| Formula | Symmetry | Functional | First moment of the normalized strontium partial phonon density of states [cm-1] | First moment of the normalized aluminum partial phonon density of states [cm-1] | First moment of the normalized nitrogen partial phonon density of states [cm-1] |
|---|---|---|---|---|---|
| orthorhombic Sr3Al2N4 | Pnna | DFT (r2SCAN) | 134 | 424 | 457 |